When Pd₃Nb₂Se₈ (Pbam) is calculated with PBE, the direction-averaged hole mass m_h (harmonic mean) is 0.832 m₀.
We ran PBE on ordered Zn₀.₅Cd₀.₅SnO₂ (Cm) (in the ZnSn₂GeO₄ lattice) (remark: doubtful) and found that its direction-averaged hole mass m_h (harmonic mean) is 0.571 m₀.
When Al₆PAs₅ (Pm) (under biaxial strain of -3% in the (001) plane) is calculated with rSCAN, the direction-averaged hole mass m_h (harmonic mean) is 0.291 m₀.
We ran PBEsol on ordered In₀.₂Ga₀.₄Al₀.₄P (R3m) and found that its direction-averaged hole mass m_h (harmonic mean) is 0.303 m₀.
When MgO (Fm-3m) (+3% uniaxial strain along [111], other dimensions held) is calculated with r2SCAN, the direction-averaged hole mass m_h (harmonic mean) is 0.887 m₀.
We ran PBE on ZrSi₂O₆ (C222) (remark: doubtful) and found that its direction-averaged hole mass m_h (harmonic mean) is 1.921 m₀.
We ran GLLB-SC on a sheet of W3S5Se (+2.25% uniaxial strain along a shortest lattice vector) and found that its direction-averaged hole mass m_h (harmonic mean) is 1.863 m₀.
When cotunnite (PbCl₂) ((001)-plane biaxial strain: +4.5%, cell clamped out of plane) is calculated with r2SCAN (remark: doubtful), the direction-averaged hole mass m_h (harmonic mean) is 3.181 m₀.
When tetragonal BaTiO3 (P4mm) is calculated with LAK (remark: doubtful), the direction-averaged hole mass m_h (harmonic mean) is 1.248 m₀.
We ran rev-vdW-DF2 on ordered GeS₀.₂₅Se₀.₅Te₀.₂₅ (Pm) (under biaxial strain of -2% in the (001) plane) (remark: doubtful: the gap is so narrow that the bands may be inverted) and found that its direction-averaged hole mass m_h (harmonic mean) is 0.395 m₀.
We ran optB88-vdW on ordered Mg₀.₅Zn₀.₅S₀.₇₅Se₀.₂₅ (Amm2) (under biaxial strain of +1% in the (100) plane) and found that its direction-averaged hole mass m_h (harmonic mean) is 0.506 m₀, its strain-induced change in total energy is 1.487 meV per atom and its mean in-plane stress σ_∥ (positive = tensile) is 1.054 GPa.
We ran PBE on K₂TlScBr₆ (Fm3̄m) (pressurized to 4 GPa) and found that its direction-averaged hole mass m_h (harmonic mean) is 0.441 m₀.
When ordered In₀.₅Ga₀.₅AlO₃ (R3) (+3% [112̄0] uniaxial strain) is calculated with LDA (remark: doubtful), the direction-averaged hole mass m_h (harmonic mean) is 1.628 m₀.
We ran LDA on ordered MgGe₀.₅Si₀.₅O₃ (Cc) and found that its direction-averaged hole mass m_h (harmonic mean) is 3.621 m₀.
We ran PBE on monoclinic WO3 (P21/c) (+1.6% biaxial strain in the (001) plane, other dimensions held) and found that its direction-averaged hole mass m_h (harmonic mean) is 1.966 m₀.
When ordered Sn₀.₅Si₀.₅O₂ (P2) is calculated with PBEsol (remark: doubtful), the direction-averaged hole mass m_h (harmonic mean) is 3.200 m₀.